Experiment gives CoI2 (P-3m1) a formation enthalpy of -88.7 kJ/mol (298 K). HSE06+D3 gives α-cobalt iodide (P3̄m1, no. 164) (remark: D3 may have made this false) a heat of formation of -0.6 eV atom⁻¹.